Simulation summary

[SCAN] SnGeSi2O8 (P1) (remark: doubtful: it includes the strain energy of another functional's geometry): E_mix (ref. GeSiO4 and SnSiO4, both Pc) = 5.007 meV atom⁻¹